We ran r2SCAN+D4 on AlOBr in Pmmn and found that its density is 4.12 g/cm³ and its energy relative to the most stable decomposition products is 53 meV/atom.